First-principles data

Within r2SCAN, Ag24PtSn7 (#44) is found to have a heat of formation of 0.02 eV atom⁻¹.

CuGdIr (#74) was studied in r²SCAN+rVV10, where its heat of formation equals -0.56 eV atom⁻¹.